First-principles data

tetragonal Ca$_{2}$TiMnO$_{6}$ in P4/mmm; PET-OMat-S (machine-learned potential) (remark: without LO-TO splitting); top zone-centre optical mode 790 cm^-1
trigonal ZrSiC$_{2}$ in P3m1, +2% biaxial strain in (0001), no Poisson relaxation; GGA-PBEsol (remark: without LO-TO splitting); top zone-centre optical mode 818 cm^-1
trigonal MgSiNSb in P3m1, under uniaxial strain of +1% in the [0001] direction; revPBE (remark: without LO-TO splitting); top zone-centre optical mode 817 cm^-1
hexagonal KHgSb in P6$_{3}$/mmc; GGA-PBE (remark: without LO-TO splitting); top zone-centre optical mode 120 cm^-1
hexagonal InB$_{2}$N$_{3}$ in P6$_{3}$/mcm; rev-vdW-DF2 (remark: without LO-TO splitting); top zone-centre optical mode 1138 cm^-1
tetragonal SnGe$_{3}$ in P$\bar{4}$m2, (100) biaxial strain, ε = +2%; GFN1-xTB (tight binding) (remark: without LO-TO splitting); top zone-centre optical mode 223 cm^-1
tetragonal Ba$_{2}$ZrTiO$_{6}$ in P4/mmm; GGA-PBE (remark: without LO-TO splitting); top zone-centre optical mode 712 cm^-1
rhombohedral Ta$_{2}$MoCo$_{9}$ in R$\bar{3}$m; EAM (force field) (remark: without LO-TO splitting); top zone-centre optical mode 296 cm^-1